Computed values

zinc-blende-type Zn$_{0.67}$Mg$_{0.33}$O alloyed with Sr at a cation fraction of 16.7%, stress-free, one quasi-random Zn24Mg16Sr8O48 cell; HSE06 on r²SCAN+rVV10 geometries (remark: this method missed its lab check); theoretical band gap (counting any defect levels) 3.4 eV
t-Hf$_{0.75}$Zr$_{0.25}$O$_2$:Sr (P42/nmc) with 6.25% Sr on the cation sublattice and 3.12% charge-compensating V_O on the O sublattice, stress-free, one quasi-random Hf23Zr7Sr2O62 cell; DFT-r2SCAN (remark: not checked against measurements; the tetragonal cell is distorted, and is tetragonal only on average); theoretical band gap (counting any defect levels) 4.5 eV
PtSSe (S-Pt-Se from the bottom) on PtSe$_2$ bilayer in AbC BcA stacking, sites lettered from the bottom, anions in capitals, strained to a common lattice; DFT (LDA) (remark: not checked against measurements); theoretical band gap 0.6 eV
monoclinic P21/c Hf$_{0.5}$Zr$_{0.5}$O$_2$ co-doped with Mg (6.25%) and Nb (12.5%) on the cation sublattice, stress-free, one quasi-random Hf13Zr13Nb4Mg2O64 cell; DFT-HSE06 (remark: not checked against measurements); theoretical band gap (counting any defect levels) 4.6 eV
ferroelectric orthorhombic HfO$_2$ (space group Pca21) with 1.56% of the anion sites occupied by S, stress-free, Hf32O63S cell, lowest unconstrained path found for polarization reversal in 32 formula units; HSE06 on r²SCAN+rVV10 geometries; theoretical band gap (at the transition state) 5.0 eV
superlattice of alternating rutile TiO$_2$ and ZrO$_2$ layers in the (100) orientation, 7 and 1 cation planes in turn, stress-free, space group P2; DD-PBE0 on r²SCAN+rVV10 geometries (remark: not checked against measurements; the rutile cell can't hold a distortion that may lower it); theoretical band gap 3.1 eV
layered hexagonal (held flat) ZnO with Na on 4.17% of the cation sites and In on 4.17% of the cation sites, stress-free, one quasi-random Zn44Na2In2O48 cell; HSE06 on r²SCAN+rVV10 geometries (remark: this method missed its lab check); theoretical band gap (counting any defect levels) 2.5 eV
polar orthorhombic (Pca21) Hf0.5Zr0.5O2 with Sr on 6.25% of the cation sites and Nb on 12.5% of the cation sites, stress-free, one quasi-random Hf13Zr13Nb4Sr2O64 cell, uniform polarization reversal with the polar and spacer layers swapping roles; HSE06 on r²SCAN+rVV10 geometries (remark: another path to the same state is lower); theoretical band gap (at the transition state) 4.7 eV
polar orthorhombic (Pca21) ZrO2 with uncompensated vacancies on 1.56% of the O sites, (111) film at +2% biaxial strain, Zr32O63 cell, uniform polarization reversal with oxygen crossing the cation planes, through Pbcm; HSE06 on r²SCAN+rVV10 geometries; theoretical band gap (at the transition state) 2.5 eV
(Ga, W) co-doped rutile TiO$_2$ with 2 Ga and 1 W on Ti sites in 16 formula units, lowest arrangement found, stress-free, space group Fmm2; r²SCAN+rVV10 (remark: not checked against measurements); theoretical band gap 2.3 eV
Al-Ta co-doped Pbcn Hf$_{0.5}$Zr$_{0.5}$O$_2$ (6.25 cat.% Al, 6.25 cat.% Ta), clamped to the polar phase's (001) plane at -2% biaxial strain, in its own lowest orientation, one quasi-random Hf14Zr14Al2Ta2O64 cell; DFT-r2SCAN (remark: not checked against measurements); theoretical band gap (counting any defect levels) 4.6 eV
zb-AlN with 12.5% of the cations replaced by Mg and 4.17% of the N sites left vacant for charge compensation, stress-free, one quasi-random Al42Mg6N46 cell; HSE06 on r²SCAN+rVV10 geometries (remark: this method missed its lab check); theoretical band gap (counting any defect levels) 2.1 eV
HfO$_2$:Sn (6.25 cat%) in the monoclinic P21/c phase, clamped to the polar phase's (001) plane at +2% biaxial strain, in its own lowest orientation, one quasi-random Hf30Sn2O64 cell; DFT-PBEsol (remark: not checked against measurements); theoretical band gap (counting any defect levels) 3.6 eV
polar Pca2₁ phase of HfO$_2$ with 6.25 cat.% Gd and compensating vacancies on 1.56% of O sites, (001) film at -1% biaxial strain, one quasi-random Hf30Gd2O63 cell, uniform polarization reversal with the polar and spacer layers swapping roles; HSE06 on r²SCAN+rVV10 geometries (remark: 4f levels left out); theoretical band gap (at the transition state) 5.3 eV
cation-codoped polar orthorhombic HfO$_2$ containing Ca (3.12% of cation sites) and W (3.12% of cation sites), stress-free, one quasi-random Hf30CaWO64 cell; DFT-HSE06 (remark: not checked against measurements); theoretical band gap (counting any defect levels) 4.0 eV
layered hexagonal (held flat) Al0.67Sc0.33N with Mg on 4.17% of the cation sites and Si on 4.17% of the cation sites, stress-free, one quasi-random Al28Sc16Si2Mg2N48 cell; HSE06 on r²SCAN+rVV10 geometries (remark: this method missed its lab check); theoretical band gap (counting any defect levels) 2.8 eV